Computed values

Formula; Case; Functional; Intrinsic atomic orbital charge summed over the explicit outer waters [e]
aqueous [Ni(C6H4O2)(H2O)4]; "octahedral, triplet, ligand bound by 2 phenolic O; ligand, in any protonation state: catecholate"; ωB97M-V/SMD//B3LYP-D4 with 12 explicit outer waters; -0.04